Simulation summary

ordered In0.875Ga0.125Se0.875S0.125 in Pm, neutral selenium vacancy (V_Se) (site 2 of 7), 32-atom host supercell
functional: r²SCAN+D3(BJ)
mean outward shift of the defect site's first shell of neighbours: -0.238 Å
largest shift of a host atom: 0.506 Å

SnCd2S2Se in P3m1, neutral sulfur-on-tin antisite defect (S_Sn), 24-atom host supercell
functional: r2SCAN
mean outward shift of the defect site's first shell of neighbours: 0.005 Å
largest shift of a host atom: 0.458 Å

intermetallic Pt6PdSn in P4/mmm, neutral tin-on-platinum antisite defect (Sn_Pt) (next to 4 Pd and 8 Pt), 32-atom host supercell
functional: r2SCAN
mean outward shift of the defect site's first shell of neighbours: 0.011 Å
largest shift of a host atom: 0.024 Å

Mg8LaZn4 in I4/mmm, neutral Mg vacancy (12-fold site), 52-atom cell
functional: r2SCAN
mean outward shift of the defect site's first shell of neighbours: -0.045 Å
largest shift of a host atom: 0.133 Å

ordered PbS0.75Se0.25 in Cmmm, neutral lead vacancy (V_Pb) (site 2 of 4), 32-atom host supercell
functional: r2SCAN
mean outward shift of the defect site's first shell of neighbours: 0.154 Å
largest shift of a host atom: 0.188 Å

iridium platinum antimonide IrPt3Sb8 in R-3, neutral platinum vacancy (V_Pt), 24-atom host supercell
functional: r2SCAN
mean outward shift of the defect site's first shell of neighbours: -0.026 Å
largest shift of a host atom: 0.123 Å

intermetallic ScV4Al8 in I4/mmm, neutral scandium-on-vanadium antisite defect (Sc_V), 26-atom host supercell
functional: r2SCAN
remark: doubtful
mean outward shift of the defect site's first shell of neighbours: 0.101 Å
largest shift of a host atom: 0.152 Å

yttrium palladium zinc silicide Y2Pd4ZnSi3 in P-4m2, neutral silicon vacancy (V_Si) (5-fold site), 30-atom host supercell
functional: r2SCAN
mean outward shift of the defect site's first shell of neighbours: -0.341 Å
largest shift of a host atom: 1.418 Å

intermetallic TiNb2WAl12 in Cmm2, neutral niobium-on-aluminum antisite defect (Nb_Al) (next to 8 Al, 1 Nb, 1 Ti and 2 W), 48-atom host supercell
functional: r2SCAN
mean outward shift of the defect site's first shell of neighbours: 0.021 Å
largest shift of a host atom: 0.076 Å

potassium yttrium scandium telluride K2YScTe4 in P2/m, neutral yttrium vacancy (V_Y), 32-atom host supercell
functional: r2SCAN
mean outward shift of the defect site's first shell of neighbours: -0.053 Å
largest shift of a host atom: 0.173 Å

intermetallic MnFe5Co6 in Immm, neutral manganese-on-cobalt antisite defect (Mn_Co) (next to 6 Fe and 2 Mn), 24-atom host supercell
functional: r2SCAN
mean outward shift of the defect site's first shell of neighbours: 0.042 Å
largest shift of a host atom: 0.050 Å

intermetallic Zr6AuBi2 in P31m, neutral gold-on-zirconium antisite defect (Au_Zr) (11-fold site), 27-atom host supercell
functional: r2SCAN
mean outward shift of the defect site's first shell of neighbours: -0.015 Å
largest shift of a host atom: 0.216 Å

Sr4NaB3N6 in Im-3m, neutral nitrogen vacancy (V_N), 28-atom host supercell
functional: r2SCAN
mean outward shift of the defect site's first shell of neighbours: -0.111 Å
largest shift of a host atom: 0.115 Å

LaScZn4 in F-43m, neutral Sc-on-La antisite, 24-atom cell
functional: r2SCAN
mean outward shift of the defect site's first shell of neighbours: -0.080 Å
largest shift of a host atom: 0.089 Å

ordered Hg0.125Zn0.875S in Cm, neutral mercury-on-zinc antisite defect (Hg_Zn) (site 1 of 7), 32-atom host supercell
functional: r2SCAN
mean outward shift of the defect site's first shell of neighbours: 0.158 Å
largest shift of a host atom: 0.201 Å

AlCu2Mn Heusler alloy in Fm-3m, neutral copper vacancy (V_Cu), 32-atom host supercell
functional: PBEsol
mean outward shift of the defect site's first shell of neighbours: -0.090 Å
largest shift of a host atom: 0.102 Å

Ga6InAsSb6 in Cm, neutral gallium vacancy (V_Ga) (site 2 of 6), 42-atom host supercell
functional: PBEsol
mean outward shift of the defect site's first shell of neighbours: -0.165 Å
largest shift of a host atom: 0.599 Å

VYOSe2 in C2/m, neutral yttrium vacancy (Vac_Y), 30-atom host supercell
functional: r2SCAN
mean outward shift of the defect site's first shell of neighbours: 0.191 Å
largest shift of a host atom: 0.229 Å

ordered Mg0.75Zn0.25O in C2/c, neutral zinc-on-magnesium antisite defect (Zn_Mg) (site 2 of 2), 32-atom host supercell
functional: r2SCAN
mean outward shift of the defect site's first shell of neighbours: 0.023 Å
largest shift of a host atom: 0.025 Å

intermetallic Ir3Pt in I4/mmm, neutral iridium vacancy (V_Ir) (site 2 of 2), 32-atom host supercell
functional: r2SCAN
mean outward shift of the defect site's first shell of neighbours: -0.021 Å
largest shift of a host atom: 0.071 Å

strontium titanium osmium oxide Sr2TiOsO6 in Fm-3m, neutral strontium vacancy (V_Sr), 40-atom host supercell
functional: r2SCAN
mean outward shift of the defect site's first shell of neighbours: 0.049 Å
largest shift of a host atom: 0.070 Å

Sc5ZrSb6 in C2/m, neutral Sc vacancy (site 3 of 3), 48-atom cell
functional: r2SCAN
mean outward shift of the defect site's first shell of neighbours: -0.042 Å
largest shift of a host atom: 0.050 Å

Al3Cu2NiHf2Sc in Amm2, neutral scandium vacancy (V_Sc), 36-atom host supercell
functional: r2SCAN
mean outward shift of the defect site's first shell of neighbours: -0.014 Å
largest shift of a host atom: 0.050 Å

Sc3Zr3MnSb2 in P-62m, neutral Sb vacancy, 27-atom cell
functional: r2SCAN
mean outward shift of the defect site's first shell of neighbours: 0.007 Å
largest shift of a host atom: 0.113 Å

Ti4WAl2C3 in R3m, neutral Al-on-W antisite, 40-atom cell
functional: r2SCAN
mean outward shift of the defect site's first shell of neighbours: -0.005 Å
largest shift of a host atom: 0.041 Å

intermetallic NbRu2Pt in P4/mmm, neutral platinum vacancy (V_Pt), 32-atom host supercell
functional: r2SCAN
mean outward shift of the defect site's first shell of neighbours: -0.039 Å
largest shift of a host atom: 0.063 Å

intermetallic Pt6PdAl in P4/mmm, neutral aluminum vacancy (V_Al), 32-atom host supercell
functional: r2SCAN
mean outward shift of the defect site's first shell of neighbours: -0.026 Å
largest shift of a host atom: 0.045 Å

Ga3PAs2 in Pm, neutral As vacancy (site 2 of 4), 24-atom cell
functional: r2SCAN
mean outward shift of the defect site's first shell of neighbours: -0.137 Å
largest shift of a host atom: 0.440 Å

V2RhPt in Cmmm, neutral V vacancy, 32-atom cell
functional: r2SCAN
mean outward shift of the defect site's first shell of neighbours: -0.013 Å
largest shift of a host atom: 0.028 Å

MgCu4Zn3 in P4/mmm, neutral Zn vacancy (site 2 of 3), 32-atom cell
functional: r2SCAN
remark: doubtful: the result may have an error that comes from the set-up or the analysis
mean outward shift of the defect site's first shell of neighbours: -0.001 Å

GaAl2As3 in Pm, neutral Al-on-As antisite (site 6 of 6), 24-atom cell
functional: r2SCAN
mean outward shift of the defect site's first shell of neighbours: 0.083 Å
largest shift of a host atom: 0.134 Å

strontium ruthenium iron oxide Sr4RuFe3O12 in P4/mmm, neutral strontium vacancy (V_Sr), 40-atom host supercell
functional: r2SCAN
mean outward shift of the defect site's first shell of neighbours: 0.079 Å
largest shift of a host atom: 0.151 Å